Calculated properties

* C40 TiSi$_2$, +1% (10$\bar{1}$0) biaxial strain: r²SCAN+D3(BJ) electronic DOS in a window of about ±0.2 eV centered on the Fermi energy 0.368 states/eV per atom, strain energy 3.524 meV atom⁻¹, mean in-plane stress σ$_∥$ (positive = tensile) 4.115 GPa
* Cu2Cd2SSe3 (Cmmm): DFT-r2SCAN electronic DOS in a window of about ±0.2 eV centered on the Fermi energy 0.482 states/eV per atom
* AlCoNi$_2$C (No. 123): DFT-r2SCAN electronic DOS in a window of about ±0.2 eV centered on the Fermi energy 0.421 states/eV per atom, spin polarisation in the vicinity of the Fermi level -16.97 %, largest local magnetic moment (spin contribution) 1.131 μB
* U$_3$Si (No. 139), Fmmm symmetry prior to relaxation: MS-PBEl electronic DOS in a window of about ±0.2 eV centered on the Fermi energy 1.977 states/eV per atom
* CoV (Pm-3m): PBEsol+SOC electronic DOS in a window of about ±0.2 eV centered on the Fermi energy 1.084 states/eV per atom, largest local magnetic moment (spin contribution) 1.175 μB, magnitude of the largest atomic orbital magnetic moment 0.037 μB
* Ca$_2$TaTiO$_6$ (No. 146), in the Ca$_2$TaPbO$_6$ lattice: MS-PBEl (remark: doubtful: the average over energy may be far from the value at the Fermi level itself, and can even change the other way) electronic DOS in a window of about ±0.2 eV centered on the Fermi energy 0.313 states/eV per atom
* RbGeO (No. 139): DFT (LDA) electronic DOS in a window of about ±0.2 eV centered on the Fermi energy 0.187 states/eV per atom
* IrCu$_6$ (No. 166): mBEEF electronic DOS in a window of about ±0.2 eV centered on the Fermi energy 0.396 states/eV per atom
* CoAgCu$_3$ (No. 160), -3% (0001) biaxial strain: DFT-r2SCAN electronic DOS in a window of about ±0.2 eV centered on the Fermi energy 0.395 states/eV per atom, spin polarisation in the vicinity of the Fermi level -33.83 %, largest local magnetic moment (spin contribution) 1.936 μB, mean in-plane stress σ$_∥$ (positive = tensile) -11.95 GPa
* Nb$_4$V$_2$Mo$_3$ (No. 164), +2% (0001) biaxial strain: DFT-HSE06 electronic DOS in a window of about ±0.2 eV centered on the Fermi energy 0.776 states/eV per atom
* D022 VAl$_3$ (No. 139), (110)-plane biaxial strain: +2%, cell clamped out of plane: MVS electronic DOS in a window of about ±0.2 eV centered on the Fermi energy 0.241 states/eV per atom, mean Fermi velocity ⟨v$_F$⟩ 2.209 10⁵ m/s
* In$_3$AlN$_2$As$_2$ (No. 6): DFT-HSE06 electronic DOS in a window of about ±0.2 eV centered on the Fermi energy 0.027 states/eV per atom